Calculations on Bi migration by the vacancy mechanism in NiSi2 (Fm-3m) (on Si's site, paired with a vacancy of Si) with optB86b-vdW on r2SCAN geometries (remark: not checked against measurements) yield an impurity–vacancy binding energy (positive if attractive) of 0.87 eV.
Calculations on Mn migration by the vacancy mechanism in ZrC (Fm-3m) (on C's site, paired with a vacancy of C) with RPBE on r2SCAN geometries (remark: not checked against measurements) yield an impurity–vacancy binding energy (positive if attractive) of 0.34 eV.
With r2SCAN, we obtain for Ir migration by the vacancy mechanism in Ni2Al3 (P-3m1) (on Al's site, paired with a vacancy of Al) (remark: not checked against measurements; the host rearranges differently round the pair and the lone vacancy; in the lowest pair an atom of Ni has filled the Al vacancy and left its own site empty) an impurity–vacancy binding energy (positive if attractive) of 0.35 eV.
With optB86b-vdW on r2SCAN geometries, we obtain for vacancy-assisted sodium migration in ruthenium monosilicide (Pm-3m, No. 221) (substitutional on the Ru site, paired with V_Ru) (remark: not checked against measurements) an impurity–vacancy binding energy (positive if attractive) of 0.20 eV.
Calculations on vacancy-assisted potassium migration in titanium nitride (Fm-3m, No. 225) (substitutional on the Ti site, paired with V_Ti) with optB86b-vdW on r2SCAN geometries (remark: not checked against measurements) yield an impurity–vacancy binding energy (positive if attractive) of 0.01 eV.
Calculations on Pd migration by the vacancy mechanism in ScAl (Pm-3m) (on Al's site, paired with a vacancy of Al) with PBEsol on r2SCAN geometries (remark: not checked against measurements) yield an impurity–vacancy binding energy (positive if attractive) of 0.25 eV.
With PBEsol on r2SCAN geometries, we obtain for vacancy-assisted antimony migration in tantalum carbide (Fm-3m, No. 225) (substitutional on the Ta site, paired with V_Ta) (remark: not checked against measurements) an impurity–vacancy binding energy (positive if attractive) of 0.10 eV.
With RPBE on r2SCAN geometries, we obtain for vacancy-assisted tantalum migration in trinickel silicide (Pm-3m, No. 221) (substitutional on the Ni site, paired with V_Ni) (remark: not checked against measurements) an impurity–vacancy binding energy (positive if attractive) of 0.26 eV.
With RPBE on r2SCAN geometries, we obtain for vacancy-assisted beryllium migration in Ti2CN (I41/amd, No. 141) (ordered alloy, substitutional on the Ti site, paired with a Ti vacancy) (remark: not checked against measurements) an impurity–vacancy binding energy (positive if attractive) of 0.04 eV.
With RPBE on r2SCAN geometries, we obtain for vacancy-assisted beryllium migration in niobium carbide (Fm-3m, No. 225) (substitutional on the Nb site, paired with V_Nb) (remark: not checked against measurements; the ideal crystal is unstable in this method) an impurity–vacancy binding energy (positive if attractive) of -0.16 eV.
With RPBE on r2SCAN geometries, we obtain for vacancy-assisted germanium migration in molybdenum monocarbide (P-6m2, No. 187) (substitutional on the Mo site, paired with V_Mo) (remark: not checked against measurements) an impurity–vacancy binding energy (positive if attractive) of 0.64 eV.
Calculations on Ca migration by the vacancy mechanism in CoSi2 (Fm-3m) (on Si's site, paired with a vacancy of Si) with RPBE on r2SCAN geometries (remark: not checked against measurements; the host rearranges differently round the pair and the lone vacancy) yield an impurity–vacancy binding energy (positive if attractive) of 2.88 eV.
Calculations on vacancy-assisted beryllium migration in OsAl (Pm-3m, No. 221) (substitutional on the Al site, paired with V_Al) with PBEsol on r2SCAN geometries (remark: not checked against measurements; in the lowest pair an atom of Os has filled the Al vacancy and left its own site empty) yield an impurity–vacancy binding energy (positive if attractive) of 0.02 eV.
Calculations on vacancy-assisted lithium migration in tantalum nitride (P-62m, No. 189) (substitutional on the Ta site, paired with V_Ta) with r2SCAN (remark: not checked against measurements; may not be converged with the cell's size; a structure wasn't relaxed in its final electronic state) yield an impurity–vacancy binding energy (positive if attractive) of -0.57 eV.
Calculations on vacancy-assisted potassium migration in niobium disilicide (P6222, No. 180) (substitutional on the Si site, paired with V_Si) with RPBE on r2SCAN geometries (remark: not checked against measurements) yield an impurity–vacancy binding energy (positive if attractive) of 1.95 eV.
Calculations on Co migration by the vacancy mechanism in PtAl2 (Fm-3m) (on Al's site, paired with a vacancy of Al) with RPBE on r2SCAN geometries (remark: not checked against measurements) yield an impurity–vacancy binding energy (positive if attractive) of 0.30 eV.
With r2SCAN, we obtain for vacancy-assisted potassium migration in hafnium diboride (P6/mmm, No. 191) (substitutional on the Hf site, paired with V_Hf) (remark: not checked against measurements; may not be converged with the cell's size) an impurity–vacancy binding energy (positive if attractive) of -0.58 eV.
Calculations on vacancy-assisted potassium migration in Nb4N3 (I4/mmm, No. 139) (substitutional on the Nb site, paired with V_Nb) with r2SCAN (remark: not checked against measurements; the host rearranges differently round the pair and the lone vacancy) yield an impurity–vacancy binding energy (positive if attractive) of 0.10 eV.